Simulation summary

Compound  Space group  Case  Theory  Remark  Result
AlW4  I4/m  -  HISS  -  mean atomic volume 15.5 Å³ per atom
Fe₆Co₃Pt₂Ni  P4mm  -  rVV10  doubtful: it includes the strain energy of another functional's geometry  E_f -0.02 eV atom⁻¹
CrMn₂Al  P4/mmm  Ga-on-Al substitution, dopant: Ga, 25%  DFT (PBEsol)  -  DOS within ~0.4 eV of EF 0.927 states/eV per atom; near-EF spin polarization -39.90 %; cell spin magnetic moment 3.25 Bohr magnetons; maximum spin magnetic moment on a single atom 0.643 Bohr magnetons
CdHg₂STe₂ (100)  Imm2  film 11.2 angstroms in thickness  HSE06 hybrid DFT  -  valence band maximum below the vacuum level 5.51 eV
NiAs-type PtSn  P6₃/mmc  vanadium-on-Sn substitution, substituted fraction x = 1/16  r2SCAN meta-GGA  doubtful: the run may have ended in a false, metastable or unconverged electronic or spin state  energy of substitution 1.14 eV
ScGa₂F₉  P3̄m1  -  G0W0+BSE  -  exciton binding energy (lowest direct state) 2.023 eV; lowest dipole-allowed exciton energy 9.105 eV; n(589 nm) with excitonic effects 1.423
Mg₃Hf₂ (112̄0)  R3̄m  film 7.9 angstroms in thickness  DFT-LDA  -  work function Φ 3.11 eV
GaAl₄N₂As₃  R3m  -  PET-OMAD-S (machine-learned potential)  -  Hill-averaged shear modulus GH 31.69 GPa; Young's modulus (Voigt–Reuss–Hill average) 84.86 GPa; elastic stiffness c11 116.7 GPa; elastic stiffness c12 72.71 GPa; elastic stiffness c13 55.53 GPa; elastic stiffness c33 201.5 GPa